Crystal & Symmetry & Functional & Remark & Formation energy referenced to the P4/nmm phases of KCaAs and KCaBi [meV per atom] \\
\hline
K4Ca4BiAs3 & I4mm & r2SCAN+SOC & doubtful: it includes the strain energy of another functional's geometry & 8.895 \\